First-principles data

* Ga6AuY [P4/mmm, #123], neutral interstitial carbon, 32-atom cell, chemical potentials of the pure elements: r²SCAN formation energy 5.54 eV
* Ge3Se4 [C2/m], (110) surface, 14.3 Å film: PET-OMAD-S (machine-learned potential) surface energy 0.23 J/m2
* Ni5Pt3 [Cmmm, #65], platinum-site gold (next to 8 Ni and 4 Pt), 1 in every 12 substituted: PBEsol substitution energy 0.52 eV
* 2H-TaSe2 [P63/mmc, #194], tantalum-site platinum, 1 in every 8 substituted: PET-OMat-S (machine-learned potential) (remark: doubtful: it includes the strain energy of another functional's geometry) substitution energy 1.92 eV
* wurtzite-derived Mg2SbN3 [Cmc21], (110) surface, 5.1 Å film: HISS+SOC computed band gap 2.48 eV
* D022 Al3Ta [I4/mmm, #139], aluminum-site mercury (site 1 of 2), 1 in every 27 substituted: optB88-vdW (remark: doubtful: it includes the strain energy of another functional's geometry) substitution energy 1.50 eV
* La5CS4, (110) film, t_film ≈ 13 Å, surface ∥ parent {210}_cubic, outermost La → Gd: r²SCAN work function 2.55 eV
* IrRuLa2P2O2 [P-4m2, #115], neutral phosphorus antisite on the iridium site, 32-atom cell, chemical potentials of the pure elements: r²SCAN formation energy 3.24 eV
* IrLaMgSi2 [I-4m2, #119], (100) surface, film thickness 6.2 Å: HSE03 computed band gap 0.00 eV
* SnGe4 [C2/m, #12], tin-site aluminum, 1 in every 6 substituted: r²SCAN density of states within about 0.4 eV of the Fermi level 0.073 states/eV per atom
* AlTiN [I-4m2, #119], titanium-site chromium, 1 in every 10 substituted: r²SCAN substitution energy 1.04 eV
* MgCdZn4S2Se4 [P1]: HSE06 computed band gap 2.47 eV
* Au8Al3 [R-3c], Si substituting for Al (site 3 of 3), 1 in 12: optPBE-vdW (remark: doubtful: it includes the strain energy of another functional's geometry) substitution energy 1.67 eV
* Rb2AgCrCl6 [Fm-3m]: r²SCAN lattice constant a 10.10 Å
* Ag2RbPS2Se2 [C2, #5], silver-site mercury, 1 in every 8 substituted: MACE-MPA-0 (machine-learned potential) substitution energy 0.17 eV
* Al2ScSi2 [P-3m1, #164], (10-11) surface, film thickness 9.3 Å: PBEsol surface energy 0.96 J/m2
* PdRhAs [P4/nmm, #129], (100) surface, film thickness 7.7 Å: HISS work function 4.73 eV
* NiRb2Sb2 [Cmcm, #63]: SevenNet-0 (machine-learned potential) bulk modulus 21 GPa
* Ru3Ir [P-6m2], (11-20) surface, 5.4 Å film: r²SCAN mean distance to the nearest neighbour 2.513 Å, distance between the film's outermost nuclei 3.832 Å, shortest distance between two atoms 2.465 Å
* HgCN2 [P21/c, #14], nitrogen-site germanium (3-fold site), 1 in every 16 substituted: rVV10 lattice constant a 5.603 Å, lattice constant b 7.397 Å, lattice constant c 7.009 Å, mean distance from the doped site to its nearest neighbour 1.977 Å, change in volume per atom 5.367 %
* Sc5GeSe5 [C2/m, #12], (100) surface, film thickness 17.1 Å: r²SCAN+SOC (remark: doubtful: it includes the strain energy of another functional's geometry) surface energy 1.31 J/m2
* Co2RhNb2 [P4/mbm, #127]: SevenNet-0 (machine-learned potential) volume 14.4 Å³/atom
* RbCsTe3 [Cc, #9], tellurium-site antimony (5-fold site), 1 in every 18 substituted: revPBE0 (remark: doubtful) computed widest gap near the Fermi level 1.497 eV, computed gap between filled and empty levels 1.497 eV
* Ru6NbHf5 [Immm, #71], neutral vacancy on the hafnium sublattice (site 2 of 3), 24-site supercell: HSE06 density of states within about 0.4 eV of the Fermi level 0.189 states/eV per atom
* Sc3Ti3Zn7 [R3m]: PBEsol+DMFT largest lasting moment of a d shell in the paramagnet 1.232 μB, largest instantaneous moment of a d shell 2.040 μB, mass enhancement of the quasiparticles 1.474
* Co3Ni3Cu [P63/m], (10-10) surface, 11.3 Å film: LDA net magnetic moment 0.99 μB/atom
* ZnAu2Y3 [P4/mmm, #123], (110) surface, film thickness 10.1 Å: r²SCAN+SOC density of states within about 0.2 eV of the Fermi level 0.678 states/eV per atom
* InAg2Sr2 [C2/c, #15], (100) surface, film thickness 15.4 Å: HSE06 computed band gap 0.00 eV
* NiRu3Y4, (100) film, t_film ≈ 7 Å, surface ∥ parent {110}_cubic, outermost Ni → Co: HSE06 net magnetic moment 0.33 μB/atom
* GaTi4C2 [Cmcm, #63], neutral vacancy on the gallium sublattice, 42-site supercell: HSEsol density of states within about 0.4 eV of the Fermi level 0.412 states/eV per atom
* Zn3Ru6VNb2 [Immm, #71]: HSE03 computed band gap 0.00 eV
* AlGa2PAs2 [C2, #5]: HSE06 computed widest gap near the Fermi level 2.066 eV, computed gap between filled and empty levels 2.066 eV